HCO/Mo(111) adsorption system | rev-vdW-DF2 | shortest bond from adsorbate C to surface Mo 2.10 Å | shortest bond from adsorbate H to surface Mo 1.98 Å | shortest bond from adsorbate O to surface Mo 2.07 Å | C-H bond length within the adsorbate 1.19 Å | C-O bond length within the adsorbate 1.31 Å